Calculated properties

RbGa3 (I-4m2), start: r²SCAN / derived from G0W0 from r²SCAN / calculated G0W0 bandgap mismatch relative to a target of 0.8 eV: 0.27 eV
Li2Cd3SiSb4 (I-42m), start: r²SCAN / derived from G0W0 from r²SCAN / calculated G0W0 bandgap mismatch relative to a target of 0.8 eV: 0.02 eV